Compound	Space group	System	Theory	Ionization potential (IP) [eV]
RhAgS2	#11	(100)-oriented surface	r2SCAN+rVV10	5.57
BiAl2As	#115	(112)-oriented surface	r2SCAN+rVV10	4.87
MnCoLa2O6	#12	(211)-oriented surface	DFT (r2SCAN)	4.91
ZnGa2S4	P-42m	(101) surface	DFT (r2SCAN)	6.46
Al2Ca3Ge3O12	#230	(110)-oriented surface	DFT (r2SCAN)	6.06
BeZnO2	#33	(100)-oriented surface	DFT (r2SCAN)	6.42
double perovskite Ba2MgWO6	Fm-3m	(110) surface	r2SCAN+rVV10	5.79
PdRb2O2	#71	(001)-oriented surface	DFT (r2SCAN)	1.05
Sn2SeS	#11	(001)-oriented surface	r2SCAN+rVV10	4.55
Sn2Sr3O7	#63	(100)-oriented surface	DFT (r2SCAN)	4.50
Zn2HgMg2Se5	#119	(001)-oriented surface	r2SCAN+rVV10	6.15
scheelite-type MoPbO4	-	(101)-oriented surface	DFT (r2SCAN)	6.19
AuKSe2	#127	(100)-oriented surface	r2SCAN+rVV10	5.54
ZrZnN2	#33	(110)-oriented surface	DFT (r2SCAN)	4.65
In2Te2S	#9	(010)-oriented surface	DFT (r2SCAN)	5.63
TaNaN2	#166	(10-14)-oriented surface	r2SCAN+rVV10	4.27
X1-Lu2SiO5	-	(100)-oriented surface	DFT (r2SCAN)	6.11
Zn4O3S	#121	(102)-oriented surface	DFT (r2SCAN)	6.16
GaZnLuO4	#10	(001)-oriented surface	DFT (r2SCAN)	6.66
C2N2	#61	(001)-oriented surface	DFT (r2SCAN)	9.10
Ca2YW2O12As	#88	(001)-oriented surface	r2SCAN+rVV10	7.69
AgCuHgSiS4	Pc	(010) surface	DFT (r2SCAN)	5.39
Ba3BP3O12	#73	(001)-oriented surface	DFT (r2SCAN)	6.75
B2 PbSe	-	(221)-oriented surface	r2SCAN+rVV10	4.76
MgHg4Te5	I-4	(100) surface	DFT (r2SCAN)	5.19
Al2InN3	#186	(10-10)-oriented surface	DFT (r2SCAN)	4.73
CdTl2GeS4	#121	(110)-oriented surface	DFT (r2SCAN)	4.98
ZnHPO4·H2O	#2	(001)-oriented surface	r2SCAN+rVV10	6.01
ScLiGeO4	#62	(010)-oriented surface	r2SCAN+U	6.87
MgGeTeO6	#163	(0001)-oriented surface	DFT (r2SCAN)	7.00
orthorhombic K3SbS4	-	(010)-oriented surface	r2SCAN+rVV10	4.46
antifluorite K2O	#225	(111)-oriented surface	DFT (r2SCAN)	2.03